Computed values

| Crystal | Space group | Theory | Result |
|---|---|---|---|
| Na6ZnO4 | P63mc | r2SCAN shifted to the HSE06 gap | no(589 nm) 1.75; index of refraction along c at a wavelength of 589 nm 1.73 |
| Ag3PS3 | P21/c | r²SCAN | electron effective mass m* 0.89 m₀ |
| Y4RuPt | C2/c | r²SCAN | Re εr at 633 nm wavelength 0.52; imaginary part of the dielectric function at 633 nm 15 |
| Ti6Fe7Al16 | Fm-3m | r²SCAN | ωp 2.04 eV; rms band velocity at the Fermi level 2.22 ×10⁵ m/s; ρ0 × λ 28.5 ×10⁻¹⁶ Ω m²; transport spin polarization Pt 17 % |